DFT results

formula & case & theory & remark & ¹⁷O NMR quadrupolar coupling parameter C_Q [MHz] \\
\hline
gallium zinc oxide (amorphous, 5 Ga per 1 Zn) & O atom (bonded to 3 Ga; 2.94 Å from the defect) at an O vacancy holding one H (charge +1; as H on metal; the missing O was bonded to 2 Ga and 1 Zn; nearest metals Ga at 1.8 Å, Ga at 2.2 Å, Zn at 2.4 Å, Ga at 2.9 Å and Ga at 3.1 Å) & LAK on r²SCAN geometries & such values missed their lab check; a learned potential made the glass & 5.42 \\